| Compound | Space group | Case | Method | Remark | Result |
|---|---|---|---|---|---|
| supported Ti_4 cluster on bare β-phase Mo2N(001) | - | lowest-energy geometry found, no chemical reaction with the support | r2SCAN+rVV10 | this method missed its lab check; rests on an intact structure that is metastable against reacting with the surface; the slab's magnetism may be an artefact | energy per atom to break the cluster up completely into isolated adatoms on the surface 0.70 eV; energy to remove one atom from the cluster as an isolated adatom 1.19 eV; formation energy per atom with respect to bulk metal 0.09 eV; per-atom atomization energy of the supported cluster, to free atoms and the bare surface 4.78 eV; fragmentation energy into adsorbed clusters of 2 and 2 atoms 1.42 eV |
| a free-standing (100) film of 6 cation layers cut from non-polar orthorhombic (Pbcn) ZrO2 | - | indexed on a 5.0 × 5.6 × 5.2 Å cell, at +1.5% biaxial strain, bare | LDA on r2SCAN+rVV10 geometries | not checked against measurements | bulk energy difference ΔE (equally strained parent crystal minus unstrained monoclinic P21/c) 211.3 meV per cation |
| In-Ga-O in the amorphous phase (In:Ga at. ratio 1:1) | - | O atom (bonded to 2 In and 1 Ga; 3.19 Å from the defect) at an O vacancy (charge 0; the missing O was bonded to 1 In and 2 Ga; nearest metals Ga at 1.6 Å, In at 1.6 Å, Ga at 2.7 Å, Ga at 3.0 Å and In at 3.2 Å) | HSE06 on r2SCAN geometries | such values missed their lab check; a learned potential made the glass; the sign means little, as η is near 1 | ¹⁷O quadrupolar coupling constant C_Q 4.43 MHz |
| Al(CH3)Cl2* dissociation into AlCl2* and CH3* on Mo(321) | - | - | optB88-vdW//rev-vdW-DF2 | the same calculation in rev-vdW-DF2 missed its lab check | Ea from the adsorbed reactant 0.40 eV; TS energy vs. gas-phase reactant -2.63 eV |
| β-Si3N4(0001) with 6.0 NH2 and 6.0 NH per nm² | - | N atom (in ClH7HfN3Si; bonded to 2 H, Si and Hf) of the adsorbed product of the step Hf-N-H* + SiH2Cl2 → Hf-N-SiH2Cl* + HCl (earlier: HfCl4 binds at N-H and loses Cl as HCl, then NH3 replaces the grafted group's Cl with NH2, releasing HCl (three times)), coverage 0.67 per nm² | r2SCAN+rVV10 | the product may have lower forms | shortest N-H bond distance 1.01 Å; maximum N–H bond length 1.02 Å; nitrogen–silicon bond length 1.98 Å; nitrogen–hafnium bond length 2.29 Å; height h above the top non-H atom of the adsorbate-free slab 2.6 Å |
| shorted metal-ferroelectric-metal structure of Pca2_1 Hf0.5Zr0.5O2(111) with Ru(0001) as top and bottom electrodes | - | hcp ruthenium strained onto a cation-ordered film of 6 cation planes, sharp-interface monodomain model, P relative to the cubic CaF₂-type structure, 1/2 hydrogen atom inserted per terminal cation at the upper interface, polarized from bottom to top | RPBE on r2SCAN+rVV10 geometries | the same calculation in HSE06 missed its lab check | electron barrier height for polarization directed away from the interface 1.64 eV; Schottky barrier for electrons ΦBn (P toward the contact) 1.73 eV; hole Schottky barrier height with polarization pointing away from the interface 2.51 eV; hole Schottky barrier height with polarization pointing toward the interface 2.42 eV |
| zincblende SiGe | F-43m, no. 216 | Cu-for-Si substitution, an ordered alloy, charge -2, spin 1/2, about Cs symmetry, nucleus: Ge with 1 Cu at 2.36 Å and 3 Si at 2.38 to 2.41 Å, with the most spin | HSE | the isotropic part lacks core polarization | germanium-73 hyperfine tensor eigenvalue closest to zero -88.3 MHz; ⁷³Ge principal hyperfine coupling constant of intermediate magnitude -89.0 MHz; principal ⁷³Ge HFCC of greatest magnitude -122 MHz |
| NbCl2 adsorbed on Si-terminated NbSi2(10-12) | - | - | rev-vdW-DF2 | the surface itself rearranges | net adsorbate charge (Bader partitioning of the electron density) -0.32 e; adsorption-induced work function change at a coverage of one adsorbate per 1.53 nm² -0.14 eV; maximum harmonic vibrational wavenumber of the adsorbate 281 cm⁻¹ |
| a-HfO2/a-In2O3 interface with a nearby oxygen vacancy | - | 6.5 Å into the amorphous In2O3 from interface 1, total charge +1, reaction: H in the O vacancy → the vacancy + H on a nearby anion | r²SCAN | one path at one site in one model; not checked against measurements | forward reaction barrier 1.69 eV; reverse reaction barrier 1.30 eV; ΔE_rxn 0.39 eV |
| AlCl3 on amorphous HfO2 bearing 6.7 nm⁻² F | - | molecularly adsorbed at 0.84 per nm² | ωB97M-V//r2SCAN+rVV10 | not checked against measurements; one small patch, and a learned potential made the glass; the surface is metastable, as it has a lower form | Ead referenced to 0.5 Al2Cl6 -1.61 eV |
| amorphous In-Ga-Zn oxide (In:Ga:Zn = 2:2:1) | - | In atom (bonded to 6 O; 3.49 Å from the defect) at interstitial H (charge -1; as H on metal; nearest metals In at 1.9 Å, In at 2.0 Å, Ga at 2.6 Å, Ga at 3.1 Å and In at 3.1 Å) | LAK on r2SCAN geometries | such values missed their lab check, which had only other elements; a learned potential made the glass; usually not the lowest form at this charge | ¹¹⁵In quadrupolar coupling constant C_Q 214 MHz |
| gas-phase dissociative ionization e⁻ + GeH3(NHtBu) → GeH2(NHtBu) + H⁺ + 2 e⁻ | - | - | r2SCAN-D4//ωB97X-D3(BJ) | not checked against measurements | Eth (thermochemical, 0 K) 16.83 eV |
| gaseous W(CO)2(N2) | - | name: dicarbonyl(dinitrogen)tungsten | binary-encounter-Bethe (BEB) theory on Hartree-Fock orbitals with an ωB97M-V threshold | not checked against measurements; Hartree-Fock's electronic state may differ from DFT's | maximum of the total ionization cross section σ_ion(E) for electron collisions 14.9 Å²; electron kinetic energy at the ionisation cross-section peak (E_peak) 78 eV |
| surface reaction WO2Cl2* + SiCl3* ⟶ WO2Cl* + SiCl4* on the Si-terminated tetragonal WSi2(112) slab | - | - | optB88-vdW//rev-vdW-DF2 | the same calculation in rev-vdW-DF2 missed its lab check; a lower path, on which other bonds change too, may exist; a much lower path may exist; further bonds break past the saddle | activation barrier from reactants adsorbed at infinite separation 1.51 eV |
| the reaction cyclo[CH2CHCHCHCHCH]* → C6H6* + H* on Ru(10-15) | - | - | r2SCAN+rVV10//rev-vdW-DF2 | the same calculation in rev-vdW-DF2 missed its lab check | Ea from the adsorbed reactant 0.34 eV |
| near-interface Ge_Ga plus H in an a-Al2O3/a-InGa3Zn2O8 stack | - | 2.1 Å into the a-InGa3Zn2O8 from interface 1 | TASK | one site in one model; shallow levels aren't counted; includes a wider rearrangement of the stack | preferred charge state for a Fermi level at the valence band top of amorphous InGa3Zn2O8 2 e; q at EF = E_CBM of amorphous InGa3Zn2O8 0.00 e |
| amorphous mixed oxide of indium, gallium and zinc in the atomic proportions 5:1:3 | - | In atom (bonded to 5 O at 2.04 to 2.40 Å), melt-quench model no. 4, without defects | r²SCAN | such values missed their lab check, which had only other elements; a learned potential made the glass | ¹¹⁵In quadrupolar coupling constant C_Q -293 MHz; quadrupolar asymmetry 0.39 |
| perovskite modification of CaHfO3 | - | pseudomorphic (001) layer, in-plane strain εxx = εyy = +2%, P21/m, pseudocubic axes b ≥ a, one domain, constant-strain conditions at 0 K | r2SCAN+rVV10 with PBEsol's Born charges and ε∞ | not checked against measurements | mean static relative permittivity 36.5; out-of-plane static dielectric constant 21.8; static εr (E ∥ a) 32.2; static dielectric tensor component εbb 55.6; static dielectric constant along c 21.8 |
| gaseous AlH(nBu) | - | name: butylhydridoaluminium | ωB97X-D3(BJ) | - | Hirshfeld atomic charge of Al 0.27 e; q_Hirshfeld(terminal H on central Al) -0.17 e; Hirshfeld charge on the butyl ligand -0.10 e; spin population (Hirshfeld) of the aluminum atom 0.79; Hirshfeld Nα − Nβ for the terminal H on the central Al 0.08; Hirshfeld spin population on the butyl ligand 0.14 |
| dissociative electron ionisation of an isolated RhO2 molecule into RhO⁺, atomic oxygen and 2 outgoing electrons | - | - | B2GP-PLYP-D3(BJ)//ωB97X-D3(BJ) | not checked against measurements | Eth (thermochemical, 0 K) 13.45 eV |
| clean Cu(111) | - | reaction Hf(NMe2)4 → Hf(NMe2)3* + NMe2* (Hf(NMe2)4 = tetrakis(dimethylamido)hafnium) at a full inhibitor layer of acetylacetone (enol) (bound by Hacac → C5H7O2* + ½ H2; 2.7 per nm²), less one molecule per cell,, 1.48 nm² surface unit cell | r2SCAN+rVV10 | not checked against measurements; the inhibitors move aside, over an unknown barrier | transition-state energy relative to the separated reactants -0.23 eV; activation energy from the adsorbed state 1.04 eV; E(adsorbed products) − E(separated reactants) -0.27 eV |
| Cu7Cd4As | Pnnm | r2SCAN structure, axes c < a < b | LAK + Boltzmann transport with a constant relaxation time | the same calculation in r2SCAN missed its lab check on Hall coefficients for a constant mean free path; a component's sign depends on the scattering that is assumed | ordinary low-field Hall coefficient RH for B ∥ a at 295 K (negative for electrons) -0.436 ×10⁻¹⁰ m³/C; ordinary RH (B ∥ b, B → 0, 295 K) 0.439 ×10⁻¹⁰ m³/C; ordinary part of the weak-field Hall coefficient at 295 K for H//c (RH < 0 if electron-like) -0.615 ×10⁻¹⁰ m³/C; ordinary Hall effect (OHE) coefficient averaged over orientations at 295 K (weak field, negative for electrons) -0.204 ×10⁻¹⁰ m³/C |
| an α-In2Se3-type monolayer of In2Se3 in its polar form | - | the polar form is taken with its fourfold metal below and sixfold above, doped by two symmetric gates, carriers at 300 K, atoms held fixed | LDA | not checked against measurements; rough if the carriers fill a light pocket | Fermi level position with respect to the VBM for 10×10¹³ holes/cm² -42 meV; Fermi level position with respect to the VBM for 3×10¹³ holes/cm² 8 meV; Fermi level position with respect to the VBM for 1×10¹³ holes/cm² 43 meV; Fermi level position with respect to the CBM for 1×10¹³ electrons/cm² 117 meV; Fermi level position with respect to the CBM for 3×10¹³ electrons/cm² 335 meV |
| Σ99 (771)[1-10] symmetric tilt grain boundary in diamond-cubic C | - | - | r²SCAN | from thin grains and few k-points, so it can be tenths of an eV off; a lower structure may exist | energy of the highest occupied state relative to the bulk valence-band top 0.00 eV; lowest unoccupied level relative to the bulk conduction band minimum -0.76 eV |